Simulation summary

- β-Al0.5In0.5GaO3/β-Al1.25In0.5Ga0.25O3 on a (001) β-Al0.5In0.5GaO3 substrate: a dielectric-dependent hybrid + SOC (remark: this method failed a lab check: barrier for holes) hole barrier from the first layer into the second 0.385 eV
- interfacial carbon impurity on silicon lattice sites, ScSi(010) on Si(001), 1.69×10¹⁴ cm⁻²: hybrid DFT (HSE06) (remark: another sort of site lies lower; a lone dopant may differ; an idealized interface; the same calculation in r2SCAN failed its lab check) energy relative to the main interface site (in place of Si, in the interior of Si) 0.56 eV, energy relative to the main interface site (in place of Si, in the third atomic layer of Si) 0.45 eV, energy relative to the main interface site (in place of Si, in the first atomic layer of Si) 0.00 eV, energy relative to the main interface site (as an interstitial, in the interface) -0.52 eV, energy relative to the main interface site (in place of Si, in the interior of ScSi) 1.41 eV
- WRh3/3C-SiC(110) Schottky junction: DFT (r2SCAN) interface energy 1.95 J/m²
- interfacial sulfur impurity on silicon lattice sites, TiSi(010) on Si(110), 1.59×10¹⁴ cm⁻²: hybrid DFT (HSE06) (remark: the contact is strongly strained; an idealized interface; the same calculation in r2SCAN failed its lab check) energy relative to the main interface site (in place of Si, in the interior of Si) 2.62 eV, energy relative to the main interface site (in place of Si, in the third atomic layer of Si) 1.81 eV, energy relative to the main interface site (in place of Si, in the first atomic layer of Si) 0.00 eV, energy relative to the main interface site (in place of Si, in the interior of TiSi) 1.15 eV